DFT results

TiO₂ in P-3m1 | rVV10 | highest Γ-point phonon frequency of the simulation cell: 613.3 1/cm
CdScInO₄ in Imma | DFT-r2SCAN | highest Γ-point phonon frequency of the simulation cell: 617.3 1/cm | formation energy referenced to the Fd-3m phases of CdIn₂O₄ and CdSc₂O₄: 22.82 meV/atom